Simulation summary

## TiSiC₂ [R3m]
r²SCAN results
ΔH_f: -0.2 eV atom⁻¹

## PdVS₂ [P6̄m2]
RPA@r2SCAN results
remark: doubtful: it includes the strain energy of another functional's geometry
ΔH_f: -0.8 eV atom⁻¹

## LiCuInAlS4 [I-4]
AM05 results
remark: doubtful: it includes the strain energy of another functional's geometry
ΔH_f: -0.8 eV atom⁻¹

## SnNi₆Nb [P4/mmm]
HSE results
ΔH_f: -0.2 eV atom⁻¹

## Sr2GaSn [Amm2]
GGA-PBEsol results
ΔH_f: -0.6 eV atom⁻¹

## Ga₂CoY [Cmcm]
HSE results
ΔH_f: -0.4 eV atom⁻¹

## W₂V₃Nb [P3m1]
RPA@r2SCAN results
ΔH_f: 0.0 eV atom⁻¹

## SnNaAs [P3m1]
PET-OMat-S+D3(BJ) (machine-learned potential) results
ΔH_f: -0.3 eV atom⁻¹